Simulation summary

MnB4 (Pnnm) (at 300 K) was studied in r²SCAN (remark: metallic, and in good metals electrons carry most of the heat; the lattice part leaves out scattering by electrons, so may be too high), where its electronic thermal conductivity by Wiedemann Franz at 300 K (PBEsol) equals 20 W/(m K), its lattice thermal conductivity (a) equals 61 W/(m K), its lattice thermal conductivity (b) equals 83 W/(m K) and its lattice thermal conductivity (c) equals 68 W/(m K).